Simulation summary

Task: estimate the result of a mean-field microkinetic model on optB88-vdW//rev-vdW-DF2 (worse than guessing on published processes) for the ABC-type ZrF₄/SiH₄/H₂ thermal ALD process for ZrSi₂ on Si-terminated ZrSi₂(021) (axes c < a < b) (doses: 10 Pa for 2 s then 100 Pa for 10 s then 100 Pa for 10 s, with 5 s purges) (remark: this model missed its lab check; some by-products' volatility is assumed; self-limited growth).
Answer: net Si growth per cycle at 400 °C 3.5 atoms/nm² and net Zr growth per cycle at 400 °C 1.8 atoms/nm²

Task: estimate the result of a mean-field microkinetic model on rev-vdW-DF2 (worse than guessing on published processes) for thermal atomic layer deposition of Mo₃Si on the Si-terminated Mo₃Si(110) surface from MoH2Cp2 followed by SiH₂Cl₂ (doses: 10 Pa for 2 s then 100 Pa for 10 s, with 5 s purges) (remark: this model missed its lab check; growth from the precursor alone may be false; the model has no sink for the precursor's carbon, so any that stays limits growth; some by-products' volatility is assumed; no growth of Mo3Si, with solid SiC favoured; that may be false, as this functional puts deposition too far uphill).
Answer: net Si growth per cycle at 400 °C 0.0052 atoms/nm²

Q: What does a mean-field microkinetic model on RPBE//rev-vdW-DF2 (worse than guessing on published processes) give for thermal ALD, film: Ti₅Si₃, starting surface: Ti₅Si₃(0001), mixed Si/Ti termination, pulse sequence: TiI₄, SiCl₄, H₂ (doses: 10 Pa for 2 s then 100 Pa for 10 s then 100 Pa for 10 s, with 5 s purges) (remark: this model missed its lab check; some by-products' volatility is assumed; no growth of Ti5Si3; that may be false, as this functional puts deposition too far uphill)?
A: The net Si growth per cycle at 100 °C is 0.00 atoms/nm², the net Ti growth per cycle at 100 °C is 0.00 atoms/nm², the net Si growth per cycle at 200 °C is 0.012 atoms/nm² and the net Ti growth per cycle at 200 °C is -0.020 atoms/nm².

Q: What does a mean-field microkinetic model on rev-vdW-DF2 (worse than guessing on published processes) give for thermal AB-cycle ALD of TaSi₂ (A = TaF₅, B = SiH₂Cl₂) on Si-terminated TaSi₂(101̄2) (doses: 10 Pa for 2 s then 100 Pa for 10 s, with 5 s purges) (remark: this model missed its lab check; some by-products' volatility is assumed; whether it grows is reversed if a metal atom can join or leave the film with one halogen; saturation is unsure, as dense layers rebuild the surface; self-limited growth)?
A: The net Si growth per cycle at 200 °C is 9.0 atoms/nm².

Q: What does a mean-field microkinetic model on r²SCAN+rVV10//rev-vdW-DF2 (worse than guessing on published processes) give for thermal ALD of MoSi2 on Si-terminated tetragonal MoSi2(112) from Mo(N(CH3)2)4, then Si3H8 (doses: 10 Pa for 2 s then 100 Pa for 10 s, with 5 s purges) (remark: this model missed its lab check; growth from the precursor alone may be false; the model has no sink for the precursor's carbon, so any that stays limits growth; saturation is unsure, as dense layers rebuild the surface; self-limited growth, with solid Si3N4 favoured)?
A: The net Si growth per cycle at 200 °C is 1.0 atoms/nm².

Q: What does a mean-field microkinetic model on r²SCAN+rVV10//rev-vdW-DF2 (worse than guessing on published processes) give for WO₂Cl₂/SiH₂Cl₂ thermal ALD of WSi₂ (WO₂Cl₂ dosed first) on Si-terminated t-WSi₂(112) (t = tetragonal) (doses: 10 Pa for 2 s then 100 Pa for 10 s, with 5 s purges) (remark: this model missed its lab check; some by-products' volatility is assumed; saturation is unsure, as dense layers rebuild the surface; no growth of WSi2, with solid SiO2 favoured; that may be false, as this functional puts deposition too far uphill)?
A: The net Si growth per cycle at 300 °C is 0.010 atoms/nm² and the net W growth per cycle at 300 °C is 0.00 atoms/nm².

Q: What does a mean-field microkinetic model on rev-vdW-DF2 (worse than guessing on published processes) give for thermal atomic layer deposition of TiSi on the silicon-terminated TiSi(210) surface (lattice parameters b < c < a) using TiI₄ followed by SiH₃Cl (doses: 10 Pa for 2 s then 100 Pa for 10 s, with 5 s purges) (remark: this model missed its lab check; some by-products' volatility is assumed; no growth of TiSi; that may be false, as this functional puts deposition too far uphill)?
A: The net Si growth per cycle at 100 °C is 0.00 atoms/nm², the net Ti growth per cycle at 100 °C is 0.00 atoms/nm², the net Si growth per cycle at 200 °C is 0.00 atoms/nm², the net Ti growth per cycle at 200 °C is 0.00 atoms/nm², the net Si growth per cycle at 300 °C is 0.00 atoms/nm² and the net Ti growth per cycle at 300 °C is 0.00 atoms/nm².

Task: estimate the result of a mean-field microkinetic model on RPBE//rev-vdW-DF2 (worse than guessing on published processes) for a thermal ALD process for TiSi₂ with a TiF₄ dose, then a SiH₃CH₃ dose, on Si/Ti-terminated C54-TiSi₂(131) (cell axes a < b < c) (doses: 10 Pa for 2 s then 100 Pa for 10 s, with 5 s purges) (remark: this model missed its lab check; some by-products' volatility is assumed; saturation is unsure, as dense layers rebuild the surface; no growth of TiSi2, with solid C favoured; that may be false, as this functional puts deposition too far uphill).
Answer: net Si growth per cycle at 100 °C 0.0074 atoms/nm², net Ti growth per cycle at 100 °C 0.00 atoms/nm², net Si growth per cycle at 200 °C 0.00 atoms/nm², net Ti growth per cycle at 200 °C 0.00 atoms/nm², net Si growth per cycle at 300 °C 0.0075 atoms/nm² and net Ti growth per cycle at 300 °C 0.00 atoms/nm²